Computed values

formula, system, method, remark, Ga 1s XPS binding energy shift (initial-state approximation) referenced to the mean of all Ga sites in the defect-free film [eV], "Ga 1s binding energy shift without final-state effects, relative to the same atom in the absence of the defect [eV]"
amorphous In-Ga oxide (In:Ga = 1:2), "Ga atom (bonded to 4 O; 3.32 Å from the defect) at an O vacancy holding two H (charge +2; as one H on metal and a hydroxyl; the missing O was bonded to 3 Ga; nearest metals Ga at 1.8 Å, Ga at 2.3 Å, Ga at 2.7 Å, Ga at 3.0 Å and Ga at 3.0 Å)", r2SCAN meta-GGA, "not checked against measurements; a learned potential made the glass; without the cell's charged background, about 0.2 eV higher per unit of positive charge; with the core hole its sign may differ", -0.21, 0.14